Mg₂SeTe in No. 31 was studied in WC (remark: doubtful: it includes the strain energy of another functional's geometry), where its formation energy equals -1.02 eV per atom.

Co₃Ni₃Sb₂ in No. 99 was studied in GGA-PBEsol, where its formation energy equals -0.09 eV per atom.